Computed values

Calculations on monoclinic intermetallic HfZrV10 (space group C2/m) with PBEsol yield a volume of 14 Å³ per atom. With HSE06, we obtain for tetragonal cadmium(II) telluride (space group P4_2/mnm) a computed smallest direct gap of 1.630 eV. In the lab, CdTe (F-43m) shows a band gap of 1.56 eV (0 K). Calculations on orthorhombic SbAsOS2 (space group Cmc2_1) with DSH yield a computed band gap of 1.5 eV. With rev-vdW-DF2, we obtain for rhombohedral TiSi3C4 (space group R3m) (remark: doubtful: it includes the strain energy of another functional's geometry) a formation energy of -0.2 eV per atom. With r2SCAN, we obtain for tetragonal Mg4SeTe3 (space group I-42m) (+1.6% equibiaxial strain in (001)) an energy relative to the unstrained cell of 1.938 meV/atom and a mean in-plane stress, positive in tension of 0.601 GPa. Calculations on Ta2PdSb3 (space group P-4m2) with HSE06 yield a density of states within about 0.4 eV of the Fermi level of 0.480 states/eV per atom. Calculations on CoAu5 (space group Cmmm) with AM05 (remark: not the ground state; doubtful: it relaxed to a cell whose proportions differ from the given one's by over 8%) yield a volume of 16 Å³ per atom. With GW (G0W0@PBE), we obtain for Li2MgZnH6 (space group R3) (at 12 GPa) a computed smallest direct gap of 5.061 eV.